Simulation summary

- tetragonal AcNbO4 (I41/a): r2SCAN meta-GGA density 6.94 g/cm³, energy above competing phases -105 meV/atom, cohesive energy 6.98 eV/atom
- cubic Mn3CrO6 (Ia-3): HSE06 hybrid DFT computed band gap 2.85 eV